formula, space group, system, method, ΔHf [eV per atom], experiment
Ti3Mg5Li2O5N3F2, "P4mm, no. 99", -, r2SCAN+rVV10, -2.74, -
ReCu2Br6, "P21/c, no. 14", -, r2SCAN+rVV10, -0.37, -
Ti2HfKN4, "R3m, no. 160", -, DFT (r2SCAN), -1.56, -
W2TiSc, "Fm-3m, no. 225", -, DFT (r2SCAN), 0.45, -
AlYS3, "C2/c, no. 15", -, r2SCAN+rVV10, -1.83, -
CsSbSe2, "P-1, no. 2", spin-unpolarized, DFT (r2SCAN), -0.83, -
CuNi2Co2, "R3m, no. 160", -, DFT (r2SCAN), 0.05, -
Zn2PtRu3O12, Cmmm, -, DFT (r2SCAN), -1.05, -
MgCrO4, R-3c, -, r2SCAN0, -1.96, MgCrO4 (phase not stated): formation enthalpy = -1342.8 kJ/mol (298 K)
TiCs2TeS2, "C2/m, no. 12", -, DFT (r2SCAN), -1.47, -
YAg4SnSb2Te8, C2/m, -, DFT (r2SCAN), -0.35, -
La8Ni3CoO16, C2/m, -, DFT (r2SCAN), -2.96, -
Na3Sc7Zr3S15, Cm, -, DFT (r2SCAN), -1.98, -
Zr2ThO6, "C2/m, no. 12", -, hybrid DFT (HSE06), -3.69, -
rhombohedral Bi2Se3, -, -, rev-vdW-DF2, -0.38, "formation enthalpy = -33.45 kcal/mol, or -0.2901 eV/atom (298 K, thermochemical measurement)"
NbHf5C5, "C2/m, no. 12", -, DFT (r2SCAN), -0.92, -